Within r²SCAN+D3(BJ)-ATM, V_Y[0] in RbLi2YCl6 (R-3, No. 148) (vs. pure elements, 40 atoms/cell) (remark: doubtful: it includes the strain energy of another functional's geometry) is found to have an E_form of 14.14 eV.

Within PBEsol, Rh_Zn in Ag2ZnSiO4 (Pc, No. 7) (on 1 of 4 sublattice sites) is found to have a substitution energy E_sub of 4.22 eV.

TlMnVCl6 (P312, No. 149) was studied in PBEsol, where its speed of sound (shear waves, polycrystal) equals 1.589 km/s and its Debye temperature ΘD from the average sound velocity equals 177.6 K.

The (10-11) surface of RbBS2 (R-3c) (11.2 Å film) was studied in PET-OMAD-S (machine-learned potential), where its surface energy σ equals 0.14 J/m².

LaIrPtSi2 (P4/nmm, No. 129) was studied in r²SCAN, where its heat of formation equals -1.20 eV per atom.

A (001) slab of silver tellurite (P2_1/c, No. 14) (10.8-Å-thick slab) was studied in HSE06, where its calculated band gap Eg equals 2.91 eV.

V_O[0] (site 1 of 3) in NaBa4CuC2O10 (I-42m, No. 121) (vs. pure elements, 36 atoms/cell) was studied in MS-B86bl (remark: doubtful: it includes the strain energy of another functional's geometry), where its E_form equals 4.38 eV.

Within PBEsol, CsK2Br3 (P-3m1, No. 164) is found to have an average volume per atom of 38.5 Å3/atom.

Ag_Ni[0] (site 1 of 3) in La2Ni4AgP3 (P-4m2, No. 115) (30-atom supercell) was studied in r²SCAN, where its N(E) within ~0.4 eV of EF equals 0.479 states/eV per atom.

FeCo6Pd2 (C2/m, No. 12) was studied in EAM (force field), where its K0 equals 169 GPa.

A (100) slab of CaFeSn3 (I4mm, No. 107) (4.7-Å-thick slab) was studied in PBEsol, where its surface energy σ equals 0.74 J/m².

Within r²SCAN, a (11-20) slab of Na3LaCl6 (R-3, No. 148) (3.5-Å-thick slab) is found to have a conduction band minimum below the vacuum level of 2.53 eV.

Within HSE12s, ordered Sr0.5Ca0.5NbO3 (I-42m, No. 121) is found to have a calculated band gap Eg of 0.00 eV.

Within r²SCAN, Cd substituting for Ga (site 1 of 2) in Ag2Ga3Al6 (R-3m) (1 in 12) is found to have a substitution energy E_sub of 0.34 eV.

MgW4Ir5 (P4/mmm, No. 123) was studied in r²SCAN+D3(BJ), where its N(E) within ~0.2 eV of EF equals 0.430 states/eV per atom.

Within HSE06, a (110) slab of Cs2TlRuF6 (Fm-3m, No. 225) (13.0-Å-thick slab) is found to have a largest local magnetic moment (spin contribution) of 0.743 μB.

The (11-20) surface of Cd3Zn2S2Te3 (R3m) (6.4 Å film) was studied in LDA, where its calculated band gap Eg equals 1.59 eV.

The (010) surface of Cu2CdGeSSe3 (Cm) (16.0 Å film) was studied in HSE06, where its conduction band minimum below the vacuum level equals 4.48 eV.

Y substituting for Sc (next to 3 Se and 3 Te) in Sc3Te2Se2 (P-1) (1 in 12) was studied in HISS, where its N(E) within ~0.4 eV of EF equals 0.267 states/eV per atom.

Within r²SCAN, Mg_Na (next to 8 Na) in ordered Na0.625Li0.375 (Im-3m, No. 229) (on 1 of 20 sublattice sites) is found to have a length of lattice vector a of 7.900 Å, a mean dopant–neighbour distance over the 8 closest atoms of 3.384 Å and a lattice volume change on a per-atom basis of -2.173 %.

Within HSE06, a (11-20) slab of ordered Hf1.5Zr0.5CN (R3m, No. 160) (4.8-Å-thick slab) is found to have a calculated band gap Eg of 0.00 eV.

Within TASK, a (10-10) slab of LuIrAl (P-62m, No. 189) (6.0-Å-thick slab) is found to have a work function of 3.01 eV.

Within LAK, Ba4SiGeO8 (Pm) (remark: doubtful: it includes the strain energy of another functional's geometry) is found to have a heat of formation of -2.96 eV per atom.

Li_Mg (site 3 of 3) in Mg2Pt3Al (Cmmm, No. 65) (on 1 of 12 sublattice sites) was studied in BEEF-vdW, where its substitution energy E_sub equals 0.19 eV.

Within HSE12, Pd9CuBi2 (P4/mmm, No. 123) is found to have a N(E) within ~0.4 eV of EF of 0.344 states/eV per atom.

TiAgIn (P6_3/mmc, No. 194) was studied in r²SCAN+D3(BJ), where its heat of formation equals -0.07 eV per atom.

Within LDA, V_Sb[0] (5-fold site) in Sr2Ir4InSb3 (P-4m2, No. 115) (40-atom supercell) is found to have a N(E) within ~0.4 eV of EF of 0.560 states/eV per atom.

Within PBEsol, Pd_Pt in Ti2Pt3Cu3 (R32, No. 155) (on 1 of 12 sublattice sites) is found to have a substitution energy E_sub of 0.42 eV.

GdAl2Si2 (P-3m1, No. 164) was studied in r²SCAN, where its magnetization M equals 1.43 Bohr magnetons per atom.

The (001) surface of MoInO4 (P21/c) (7.3 Å film) was studied in r²SCAN, where its E_vac − E_VBM equals 6.42 eV.

HfZrIrCo (F-43m, No. 216) was studied in HSE12s (remark: not the ground state), where its calculated band gap Eg equals 0.00 eV.

P_B in LuFe4B (P6/mmm, No. 191) (on 1 of 6 sublattice sites) was studied in BEEF-vdW, where its N(E) within ~0.4 eV of EF equals 0.792 states/eV per atom, its DOS spin polarization near EF equals -28.01 %, its total spin moment per cell equals 42.76 μB and its largest local magnetic moment (spin contribution) equals 2.354 μB.